Computed values

r2SCAN meta-GGA gives Sb_Si in LaGa2Si2 (P-3m1) (1 of 18 replaced) a density of states within about 0.4 eV of the Fermi level of 0.358 states/eV per atom.
DFT (PBEsol) predicts that the (100) surface of AgAlS2 (Pna21) (9.9 Å film) has an ionization potential of 6.00 eV.